Computed values

Task: estimate the r2SCAN+rVV10+SOC result for interstitial ruthenium within the layer of free-standing single-layer 2H-WS$_2$ (remark: the same atoms are lower as another defect; its charges may be different centres; such values missed their lab check).
Answer: (+/0) charge transition level above the VBM 0.15 eV, (+/0) charge transition level below the CBM 1.56 eV, (+1/0) charge transition level relative to the vacuum level -5.57 eV, (0/-) charge transition level above the VBM 2.03 eV, (0/-) charge transition level below the CBM -0.32 eV and (0/-1) charge transition level relative to the vacuum level -3.69 eV

Q: What does r2SCAN give for an excess W atom in non-crystalline Si$_4$O$_5$N$_2$ (mean over cells' lowest sites) (remark: not checked against measurements; a learned potential made the glass)?
A: The (2+/+) charge transition level above the VBM is 1.00 eV and the (+/0) charge transition level above the VBM is 1.83 eV.

Q: What does r2SCAN+rVV10+SOC give for Ca on Mo's site in free-standing monolayer 2H-MoS2 (remark: such values missed their lab check)?
A: The (-/2-) charge transition level above the VBM is 1.76 eV, the (-/2-) charge transition level below the CBM is -0.03 eV and the (-1/-2) charge transition level relative to the vacuum level is -4.37 eV.

Task: estimate the HSE06 result for a $\mathrm{Ag_{Ba}}$ center in rhombohedral TiBaO$_3$ (remark: less sure for a partly filled d or f shell; the host's gap is unsure).
Answer: (+/-) charge transition level above the VBM 0.93 eV and (+/-) charge transition level below the CBM 3.23 eV

Task: estimate the DD-RSH-CAM result for a $\mathrm{As_{Mg}}$ center in ordered Mg$_{0.75}$Cd$_{0.25}$Te (P$\bar{4}$3m, No. 215) (an ordered alloy) (remark: spin-orbit coupling matters here, and is left out).
Answer: (+/0) charge transition level above the VBM 1.92 eV, (+/0) charge transition level below the CBM 1.43 eV, (0/-) charge transition level above the VBM 2.38 eV, (0/-) charge transition level below the CBM 0.98 eV, (-/2-) charge transition level above the VBM 3.05 eV and (-/2-) charge transition level below the CBM 0.30 eV

Task: estimate the HSE06 result for a $\mathrm{Sr_{Zn}}$ center in cubic ZnSe (remark: not converged with the cell's size; the host's gap may be too narrow).
Answer: (+/0) charge transition level above the VBM 0.19 eV and (+/0) charge transition level below the CBM 2.23 eV

Q: What does DD-r2SCAN give for Ag on Ga's site in zinc-blende GaAs (F-43m) (net spin 2 μB at charge 0 and 1 μB at charge -1)?
A: The (0/-) charge transition level above the VBM is 0.35 eV and the (0/-) charge transition level below the CBM is 1.00 eV.
In experiments on GaAs (F-43m), the defect level above the valence band is 0.238 eV (single crystal, for Ag, acceptor) and the defect level above the valence band is 0.238 eV (for Ag, acceptor, substitutional on Ga site, luminescence).

Task: estimate the r2SCAN result for a $\mathrm{Ti_{Al}}$ center in zinc-blende AlAs (F$\bar{4}$3m, No. 216) (net spin 1 μB at charge 0 and 2 μB at charge -1) (remark: this method missed its lab check).
Answer: (0/-) charge transition level above the VBM 1.54 eV and (0/-) charge transition level below the CBM 0.27 eV

Task: estimate the HSE06 result for Er incorporated on the Sn sublattice in Zn$_{2}$SnO$_{4}$ (P4$_{1}$22, no. 91) (remark: the host's gap may be too narrow; not checked against measurements; 4f levels left out).
Answer: (+/-) charge transition level above the VBM 0.78 eV and (+/-) charge transition level below the CBM 2.53 eV

Q: What does HSE06 give for $\mathrm{Mg_{Si}}$–$\mathrm{P_{C}}$ in 4H-SiC (on the quasi-cubic site of C and the quasi-cubic site of Si, net spin 3 μB at charge +2 and 2 μB at charge +1) (remark: the spin is unsure)?
A: The (2+/+) charge transition level above the VBM is 0.06 eV and the (2+/+) charge transition level below the CBM is 3.08 eV.

Q: What does HSE06 give for Rh on Cd's site in zinc-blende CdS (F-43m) (remark: less sure for a partly filled d or f shell; a charge may not be stable)?
A: The (2+/+) charge transition level above the VBM is 0.10 eV and the (2+/+) charge transition level below the CBM is 2.00 eV.

Q: What does HSE06 give for a $\mathrm{Pd_{i}}$ center in CuAu-I Ga$_{0.5}$Al$_{0.5}$As (an ordered alloy) (remark: a lower state may be missing; less sure for a partly filled d or f shell; a charge may not be stable; this method missed its lab check)?
A: The (+/0) charge transition level above the VBM is 0.08 eV and the (+/0) charge transition level below the CBM is 1.76 eV.

Q: What does HSE06 give for two P atoms substituting for neighbouring Se atoms in the same atomic plane of free-standing monolayer 2H-WSe$_2$ (remark: depends on the cell's size; such values missed their lab check)?
A: The (+/0) charge transition level above the VBM is -0.27 eV, the (+/0) charge transition level below the CBM is 2.34 eV and the (+1/0) charge transition level relative to the vacuum level is -5.74 eV.

Task: estimate the r2SCAN with HSE06 band edges result for a $\mathrm{B_{P}}$ center in ordered Ga$_{0.75}$Al$_{0.25}$P (P$\bar{4}$3m, No. 215) (an ordered alloy).
Answer: (-/2-) charge transition level above the VBM 0.87 eV and (-/2-) charge transition level below the CBM 1.42 eV

Q: What does HISS give for $\mathrm{N_{O}}$–$\mathrm{V_{Zn}}$ in wurtzite ZnO (P6$_3$mc, No. 186) (net spin 1 μB at charge 0 and 2 μB at charge -1, in a metastable form at charge 0) (remark: one charge is never the lowest (negative U); may be a broken-symmetry spin state; this method missed its lab check)?
A: The (0/-) charge transition level above the VBM is 1.26 eV and the (0/-) charge transition level below the CBM is 2.21 eV.

Q: What does r2SCAN with HSE06 band edges give for a $\mathrm{Be_{Zr}}$ center in tetragonal ZrO$_2$ (remark: the host's gap may be too narrow; the carriers probably lie mostly on the host's atoms)?
A: The (3+/2+) charge transition level above the VBM is 1.33 eV, the (3+/2+) charge transition level below the CBM is 4.38 eV, the (2+/2-) charge transition level above the VBM is 1.63 eV and the (2+/2-) charge transition level below the CBM is 4.08 eV.

Q: What does r2SCAN give for $\mathrm{Nb_{Hf}}$–$\mathrm{H_{i}}$ in monoclinic HfO$_2$ (P2$_1$/c, No. 14) (in its lowest form at each charge) (remark: not checked against measurements)?
A: The (+/0) charge transition level above the VBM is 2.58 eV, the ∂(ε(+1/0) − E$_{VBM}$)/∂P is 0 meV/GPa and the pressure coefficient of the depth of the (+1/0) charge transition level below the conduction band edge is 6 meV/GPa.

Q: What does HSE06 give for CO_S in free-standing monolayer 1T-SnS$_2$ (remark: such values missed their lab check)?
A: The (-/2-) charge transition level above the VBM is 2.98 eV, the (-/2-) charge transition level below the CBM is -0.46 eV and the (-1/-2) charge transition level relative to the vacuum level is -4.46 eV.

Task: estimate the DD-RSH-CAM result for Ce on Hf's site in HfZrO4 (Cmmm) (remark: less sure for a partly filled d or f shell; a charge may not be stable; the carriers may be the host's own; not checked against measurements).
Answer: (-/2-) charge transition level above the VBM 6.25 eV and (-/2-) charge transition level below the CBM 0.27 eV

Task: estimate the r2SCAN+rVV10 result for S on Sb's site in free-standing monolayer antimonene (buckled honeycomb) (remark: such values missed their lab check).
Answer: (+/0) charge transition level above the VBM 0.37 eV, (+/0) charge transition level below the CBM 1.13 eV, (+1/0) charge transition level relative to the vacuum level -4.70 eV, (0/-) charge transition level above the VBM 1.31 eV, (0/-) charge transition level below the CBM 0.19 eV and (0/-1) charge transition level relative to the vacuum level -3.76 eV

Task: estimate the r2SCAN with HSE06 band edges result for a $\mathrm{Cr_{Pb}}$ center in orthorhombic ZrPbO$_3$ (on the 4g site with 4 O neighbours at a mean 2.50 Å) (remark: less sure for a partly filled d or f shell; a charge may not be stable; the carriers may be the host's own; the host's gap is unsure; this method missed its lab check).
Answer: (4+/3+) charge transition level above the VBM 0.18 eV and (4+/3+) charge transition level below the CBM 3.67 eV

Q: What does dielectric-dependent range-separated hybrid r2SCAN give for an adatom of K on free-standing monolayer PdSe2 (pentagonal) (remark: such values missed their lab check)?
A: The (+/0) charge transition level above the VBM is 1.65 eV, the (+/0) charge transition level below the CBM is 1.15 eV, the (+1/0) charge transition level relative to the vacuum level is -4.65 eV, the (0/-) charge transition level above the VBM is 2.45 eV, the (0/-) charge transition level below the CBM is 0.35 eV and the (0/-1) charge transition level relative to the vacuum level is -3.85 eV.

Task: estimate the DD-r2SCAN result for F on O's site next to a vacancy of Be in wurtzite BeO (P63mc) (in its lowest form at each charge) (remark: not checked against measurements).
Answer: (0/-) charge transition level above the VBM 3.01 eV, ∂(ε(0/-1) − E$_{VBM}$)/∂P 3 meV/GPa and pressure coefficient of the depth of the (0/-1) charge transition level below the conduction band edge 48 meV/GPa

Q: What does G0W0 from r2SCAN + r2SCAN+rVV10 relaxation energies give for a $\mathrm{Ir_{Ga}}$ center in GaSb-I (remark: an unsure finite-size correction; spin-orbit coupling matters here, and is left out; less sure for a partly filled d or f shell; not converged with the cell's size; not checked against measurements)?
A: The (0/-) charge transition level above the VBM is 0.65 eV.

Q: What does HSE06 give for a $\mathrm{Ba_{Al}}$ center in ordered In$_{0.125}$Al$_{0.875}$N (Cm, No. 8) (an ordered alloy, on the 2a site with 4 N neighbours at a mean 1.91 Å) (remark: the host's gap may be too narrow; not checked against measurements)?
A: The (0/-) charge transition level above the VBM is 1.35 eV and the (0/-) charge transition level below the CBM is 3.19 eV.

Q: What does r2SCAN give for $\mathrm{Ga_{In}}$–$\mathrm{O_{i}}$ in cubic In$_2$O$_3$ (in its lowest form at each charge) (remark: one charge would lose its carrier to a band; not checked against measurements)?
A: The (2+/+) charge transition level above the VBM is -0.24 eV, the ∂(ε(+2/+1) − E$_{VBM}$)/∂P is -34 meV/GPa and the pressure coefficient of the depth of the (+2/+1) charge transition level below the conduction band edge is 68 meV/GPa.

Task: estimate the G0W0 from r2SCAN + r2SCAN+rVV10 relaxation energies result for a $\mathrm{Pt_{Ge}}$ center in cristobalite-like GeSe$_2$ (I$\bar{4}$2d, No. 122) (remark: spin-orbit coupling matters here, and is left out; less sure for a partly filled d or f shell; a lower state may be missing; not converged with the cell's size; not checked against measurements).
Answer: (+/0) charge transition level above the VBM 0.46 eV and (0/-) charge transition level above the VBM 1.13 eV

Task: estimate the HSE06 result for a $\mathrm{Li_{B}}$ center in zinc-blende BP (F$\bar{4}$3m, No. 216).
Answer: (+/0) charge transition level above the VBM 0.32 eV, (+/0) charge transition level below the CBM 1.64 eV, (0/-) charge transition level above the VBM 0.56 eV, (0/-) charge transition level below the CBM 1.40 eV, (-/2-) charge transition level above the VBM 1.16 eV and (-/2-) charge transition level below the CBM 0.80 eV

Task: estimate the DD-RSH-CAM result for a $\mathrm{Ni_{Al}}$ center in ordered In$_{0.25}$Al$_{0.75}$P (P$\bar{4}$3m, No. 215) (an ordered alloy) (remark: less sure for a partly filled d or f shell; a charge may not be stable; this method missed its lab check).
Answer: (+/0) charge transition level above the VBM 0.04 eV and (+/0) charge transition level below the CBM 2.50 eV

Q: What does DD-r2SCAN give for $\mathrm{B_{Si}}$–$\mathrm{V_{O}}$ in sinoite (Si$_2$N$_2$O) (in its lowest form at each charge) (remark: not checked against measurements)?
A: The (0/-) charge transition level above the VBM is 4.95 eV, the ∂(ε(0/-1) − E$_{VBM}$)/∂P is 6 meV/GPa and the pressure coefficient of the depth of the (0/-1) charge transition level below the conduction band edge is 57 meV/GPa.

Task: estimate the DD-PBE0 on r2SCAN geometries result for an extra Ir atom in amorphous WO3 (mean over cells' lowest sites) (remark: not checked against measurements; a learned potential made the glass; charge or spin leaves the guest in some cells; an electronic state is unsure).
Answer: (2+/+) charge transition level above the VBM 3.99 eV

Task: estimate the HSE06 result for a $\mathrm{Cd_{Li}}$ center in rhombohedral NbLiO$_3$ (R3c, No. 161) (remark: the host's gap is unsure; this method missed its lab check).
Answer: (+/0) charge transition level above the VBM 4.68 eV and (+/0) charge transition level below the CBM 0.45 eV